| crystal | space group | system | experiment | theory | remark | surface energy per unit area [J/m^2] |
|---|---|---|---|---|---|---|
| RbLaF4(11-20) surface | R-3m | film thickness 4.2 Å | - | PET-MAD-S 1.6+D3(BJ) (machine-learned potential) | - | 0.52 |
| ordered Sb2Se0.5Te2.5(010) surface | C2/m | film thickness 4.2 Å | - | PBE+D3(BJ) | doubtful: it includes the strain energy of another functional's geometry | 0.50 |
| Na3VO4(100) surface | I-42m | film thickness 7.5 Å | - | DFT-PBEsol | - | 0.82 |
| fcc Ca(110) surface | - | film thickness 5.8 Å | - | PET-OMat-S (machine-learned potential) | - | 0.47 |
| In2GaAl3P3As3(010) surface | Cm | film thickness 6.1 Å | - | PET-OMAD-S (machine-learned potential) | - | 0.80 |
| CaF2-type CoSi2(111) surface | - | film thickness 9.2 Å | - | DFT-PBEsol | - | 1.78 |
| TiSi | Cmmm | (100) surface, 7.3 Å film | - | BLYP | doubtful: it includes the strain energy of another functional's geometry | 0.93 |
| quartz (SiO2) | P3221 | (0001) slab, film thickness 7.3 Å | SiO2 (quartz, P3121): mean surface energy 0.78 J/m² (powder) | PBE+D3(BJ) | doubtful: it includes the strain energy of another functional's geometry | 2.42 |